{"formula": "amorphous In-Ga-O with In:Ga = 1:2", "case": "O atom (bonded to 2 In and 1 Ga at 1.92 to 2.15 Å), non-defective cell, melt-quench realization 7", "xc": "HSE06 on r2SCAN geometries", "remark": "such values missed their lab check; a learned potential made the glass", "quadrupole coupling C_Q of ¹⁷O [MHz]": 4.33}
{"formula": "amorphous In-Zn oxide (In:Zn = 1:2)", "case": "O atom (bonded to 4 Zn; 3.15 Å from the defect) at an O vacancy (charge 0; the missing O was bonded to 1 In and 3 Zn; nearest metals Zn at 1.7 Å, In at 2.4 Å, Zn at 2.4 Å, Zn at 2.7 Å and Zn at 3.0 Å)", "xc": "r2SCAN meta-GGA", "remark": "such values missed their lab check; a learned potential made the glass", "quadrupole coupling C_Q of ¹⁷O [MHz]": 1.68, "field-gradient asymmetry η": 0.64}